Computed values

GGA-PBEsol run on LaZnIn2 (C2/m) finished: density of states within about 0.4 eV of the Fermi level = 0.521 states/eV per atom, highest zone-centre vibration of the computed cell = 162.2 cm⁻¹
vdW-DF-cx run on WNbS2Te2 (Cm) finished: density of states within about 0.4 eV of the Fermi level = 0.464 states/eV per atom
HSE run on Nb9Fe2Ru (C2/m), +2% biaxial strain in the (001) plane, other dimensions held finished: density of states within about 0.4 eV of the Fermi level = 0.499 states/eV per atom, energy relative to the unstrained cell = 18.39 meV/atom, mean in-plane stress, positive in tension = 8.671 GPa
r²SCAN+rVV10 run on In3Ga3N4Sb2 (P3m1) finished: density of states within about 0.4 eV of the Fermi level = 0.185 states/eV per atom
rSCAN run on NbC (niobium(IV) carbide) (P-62m) finished: density of states within about 0.4 eV of the Fermi level = 0.586 states/eV per atom
DFT-LDA run on Ca4Cu4SbAs3 (I4mm) finished: density of states within about 0.4 eV of the Fermi level = 0.125 states/eV per atom, energy of mixing from CaCuAs and CaCuSb in the P4/nmm structure = 11.61 meV/atom
rMS-RPBEl run on Sc2Pt4ZnCd (Cmmm) finished: density of states within about 0.4 eV of the Fermi level = 0.313 states/eV per atom
r²SCAN run on Ca4SnP (P4/mmm) finished: density of states within about 0.4 eV of the Fermi level = 0.358 states/eV per atom, highest zone-centre vibration of the computed cell = 219.6 cm⁻¹
optB88-vdW run on Sn7Ge6Pb2Si (Pm) finished: density of states within about 0.4 eV of the Fermi level = 0.126 states/eV per atom
HSE run on YScS2 (P4/mmm) finished: density of states within about 0.4 eV of the Fermi level = 0.395 states/eV per atom
BEEF-vdW run on FrPdO2 (Cmcm) finished: density of states within about 0.4 eV of the Fermi level = 0.743 states/eV per atom
AM05 run on CuPt-ordered Ga2SbAs (R3m), 1 + 1 superlattice finished: density of states within about 0.4 eV of the Fermi level = 0.051 states/eV per atom
DFT-LDA run on Cu2HgGeSe3Te (Cm) finished: density of states within about 0.4 eV of the Fermi level = 0.134 states/eV per atom
r²SCAN run on Hf2ZrTa3Mn6 (Cmmm) finished: density of states within about 0.4 eV of the Fermi level = 0.730 states/eV per atom, spin polarisation near the Fermi level = -51.61 %, largest spin moment on one atom = 0.571 μB
optB88-vdW run on Nb4Rh4Bi3Sb (P-43m) finished: density of states within about 0.4 eV of the Fermi level = 1.262 states/eV per atom, largest spin moment on one atom = 0.000 μB
HSE run on Ge3Sb2SeTe5 (R3m) finished: density of states within about 0.4 eV of the Fermi level = 0.230 states/eV per atom